Simulation summary

1. Ir8BaP4 (I4/m), (110) facet, film 22.0 angstroms in thickness: HSEsol computed VBM–CBM gap 0.00 eV
2. ilmenite-type calcium metastannate, point defect Ti_Ca, substitution level 1/8: r2SCAN meta-GGA (remark: doubtful: differences from other cells or methods may come from unequal k-meshes, smearings or other settings) maximum spin magnetic moment on a single atom 1.383 Bohr magnetons
3. In2Ag4Au3 (C2/m), (001) facet, film 8.2 angstroms in thickness: HSEsol+SOC work function Φ 4.65 eV
4. La2Pd3AuP4 (P-4m2), neutral Au-on-Pd antisite (4-fold site), 40-atom cell, from the pure elements: vdW-DF3-opt2 (remark: doubtful: it includes the strain energy of another functional's geometry) formation enthalpy 0.86 eV
5. Al4Ir5W (P4/mmm): DFT (PBEsol) density of states N(E) averaged over approximately EF ± 0.2 eV 0.292 states/eV per atom
6. V6WGe (Pm-3): r2SCAN meta-GGA unit-cell parameter a 4.787 Å
7. zinc blende mercury(II) telluride, point defect P_Te, substitution level 1/16: SCAN+rVV10 ΔE_sub 0.75 eV
8. D022 InPd3, point defect Ga_In, substitution level 1/8: r2SCAN meta-GGA (remark: doubtful: the average over energy may be far from the value at the Fermi level itself, and can even change the other way) density of states N(E) averaged over approximately EF ± 0.4 eV 0.475 states/eV per atom